1. monoclinic Li2Nb4O11 [No. 15]: r2SCAN net spin moment 0.00 Bohr magnetons per atom
2. monoclinic zinc pyroarsenate (Zn2As2O7) [No. 15]: r2SCAN net spin moment 0.00 Bohr magnetons per atom
3. monoclinic Mg4BeGa6Al4Te20 [No. 5]: r2SCAN net spin moment 0.00 Bohr magnetons per atom
4. Sc2(SeO3)3 [P63/m]: r2SCAN+rVV10 net spin moment 0.00 Bohr magnetons per atom
5. monoclinic PbCu16Cd8Si8Te7S24 [No. 8]: r2SCANh net spin moment 0.00 Bohr magnetons per atom
6. A15 Zr3Au: LAK net spin moment 0.00 Bohr magnetons per atom
7. CsRbLa2Th2Ti2O12 [P1]: r2SCAN net spin moment 0.00 Bohr magnetons per atom
8. Cs2SnI6 [Fm-3m]: r2SCAN+rVV10 net spin moment 0.00 Bohr magnetons per atom